First-principles data

GFN1-xTB (tight binding) run on WSe3 (tungsten triselenide) (P4/ncc) (remark: doubtful: it relaxed to a cell whose proportions differ from the given one's by over 8%) finished: electron effective mass = 0.67 m₀
GGA-PBEsol run on NiSc2O4 (I4/mmm) (remark: doubtful) finished: volume = 10.4 Å^3/atom
GGA-PBE run on CP2Sc2Zn2 (P-6m2), -3.6% biaxial strain in the (0001) plane finished: volume = 16.1 Å^3/atom
r²SCAN run on cubic caesium hexafluoroaluminate, -1% uniaxial strain along [110] (remark: without LO-TO splitting) finished: highest-frequency Γ mode without LO–TO splitting = 567 cm^-1
GGA-PBEsol run on BaMgHfTiO6 (F-43m) (remark: without LO-TO splitting) finished: highest-frequency Γ mode without LO–TO splitting = 849 cm^-1
GW (G0W0 from PBE) run on CO2Sn2 (I-4m2) finished: calculated E_gap = 0.77 eV
r²SCAN run on 10H-carborundum (P3m1) finished: average ε_∞ = 6.612 [lab value: SiC (phase not stated): electronic permittivity 6.7 (table mostly at 300 K)]
DFT-LDA run on MgTiO3 (magnesium titanium trioxide) (I4/mcm) finished: electron effective mass = 0.75 m₀
GGA-PBEsol run on Ge4Se4Sn3Te3 (R3m), +2.4% biaxial strain in the (0001) plane finished: a-axis length = 4.242 angstrom, unit-cell parameter c = 70.42 angstrom, D_calc = 6.106 g/cm³, average nearest-neighbor distance ⟨d_NN⟩ = 2.882 angstrom, minimum first-shell distance around Ge = 2.776 angstrom, distance from germanium to the furthest atom in its first coordination sphere = 3.060 angstrom
DFT-LDA run on NiPtSi (F-43m) finished: N(E) within ~0.2 eV of E_F = 0.578 states/eV per atom, Fermi-surface average of v_F = 6.919 10⁵ m/s
optB88-vdW run on HfSSe (P3m1), +2% biaxial strain in the (0001) plane finished: frequency of the lowest Γ-point optical mode (negative values denote imaginary frequencies) = 107.7 cm^-1
GGA-PBEsol run on Ge3N8Zr3 (Imm2) finished: D_calc = 5.902 g/cm³, average nearest-neighbor distance ⟨d_NN⟩ = 1.966 angstrom, a-axis length = 5.957 angstrom, unit-cell edge length b = 6.265 angstrom, first-shell ⟨d⟩ at the Zr site = 2.153 angstrom